DFT results

gas-phase reaction [InMe2(SH)]2 → 2 InMe2(SH) by CCSD(T)//PBE0-D3(BJ) (remark: not checked against measurements) => dissociation enthalpy at 298 K 140.3 kJ/mol
the gas-phase reaction Ru3(CO)12 → 3 Ru(CO)4 by optB88-vdW//PBE0-D3(BJ) (remark: not checked against measurements) => dissociation enthalpy at 298 K 342.8 kJ/mol
gas-phase reaction [MoI4]2 → 2 MoI4 by r2SCAN-D4//PBE0-D3(BJ) (remark: not checked against measurements; a ground state's spin is unsure) => dissociation enthalpy at 298 K 23.8 kJ/mol
gas-phase reaction Al2(CH3)6 → 2 Al(CH3)3 by ωB97M(2)//PBE0-D3(BJ) (remark: not checked against measurements) => dissociation enthalpy at 298 K 82.2 kJ/mol
gas-phase reaction [NbF5]2 → 2 NbF5 by PBE0-D3(BJ) (remark: not checked against measurements) => dissociation enthalpy at 298 K 72.0 kJ/mol, reaction entropy at 298 K and 1 bar 173 J/(mol K)
gas-phase reaction [Ti(NMe2)4]2 → 2 Ti(NMe2)4 by ωB97M(2)//PBE0-D3(BJ) (remark: not checked against measurements; the dimer is a loose pair) => dissociation enthalpy at 298 K 24.2 kJ/mol
gas-phase reaction [Sr(OH)2]2 → 2 Sr(OH)2 by PBE0-D3(BJ) (remark: not checked against measurements) => dissociation enthalpy at 298 K 239.3 kJ/mol, reaction entropy at 298 K and 1 bar 152 J/(mol K)
the gas-phase reaction [B(OEt)3]2 → 2 B(OEt)3 by ωB97M(2)//PBE0-D3(BJ) (remark: not checked against measurements; the dimer is a loose pair) => dissociation enthalpy at 298 K 28.3 kJ/mol